| crystal | space group | case | theory | result |
|---|---|---|---|---|
| Cu3SbSe4 | P-43m, cubic | neutral antimony vacancy, supercell size: 32 atoms | rev-vdW-DF2 | density of states N(E) averaged over approximately E_F ± 0.4 eV 0.608 states/eV per atom |
| Sn5Ni5Zr4Sc | R3m, rhombohedral | neutral zirconium on the tin site (site 3 of 5), 45-atom simulation cell, with respect to the elemental phases | r2SCAN+rVV10 | defect formation energy 3.15 eV |
| FeSc4Te(001) slab | C2/c, monoclinic | film thickness 10.1 Å | r²SCAN | workfunction 3.27 eV |
| SnCu2MgTe4 | P-42m, tetragonal | neutral tellurium on the tin site, supercell size: 32 atoms | HSE06 | density of states N(E) averaged over approximately E_F ± 0.4 eV 0.067 states/eV per atom |